Computed values

Within DFT-r2SCAN, Y$_2$Au$_6$Si$_3$ (P-62m) is found to have a mean Bader charge on yttrium atoms of 1.87 e, a mean Bader charge on gold atoms of -1.01 e and a mean Bader charge on silicon atoms of 0.77 e.